Simulation summary

## Pd2CuGa6 in P-3m1
r2SCAN meta-GGA results
G: 26 GPa
Young's modulus E: 73 GPa

## TmNi3Ga2 intermetallic in P6/mmm, (11-21) surface, spin-unpolarized
r2SCAN meta-GGA results
specific surface energy: 1.77 J/m^2

## Ba24Sr11ZnO36 in Pm
r2SCAN0 results
E_form: -2.75 eV per atom

## Sc2Ni3Si (scandium nickel silicide) in P63/mmc
r2SCAN meta-GGA results
surface energy for the energetically favored orientation and termination: 1.87 J/m^2
WF of the most easily formed facet in its most stable termination: 3.15 eV

## TiGeTe4 in Cmc21
the study of doping limits (r2SCAN+rVV10, against HSE06's band edges) results
CBM energy minus n-type Fermi-level pinning energy: 0.07 eV
p-type Fermi level limit above E_v: -0.47 eV

## Zr2CoNi in Amm2
r2SCAN meta-GGA results
G: 31 GPa
Young's modulus E: 87 GPa

## Zn3BeS4 (zinc beryllium sulfide) in I-42m, (102) surface
r2SCAN meta-GGA results
remark: on (102), next to S and Zn
activation barrier E_a for dissociative adsorption of H2(g) calculated with the r2SCAN functional: 1.069 eV
r2SCAN E_act for H2_ads dissociation: 1.14 eV
E_TS(H2 dissociation, r²SCAN): 1.07 eV
r²SCAN co-adsorption energy of adjacent H2 fragments: 0.84 eV

## In17GaAl18P36 (indium gallium aluminum phosphide) in Pm
r2SCANh results
V/N: 22.7 Å3/atom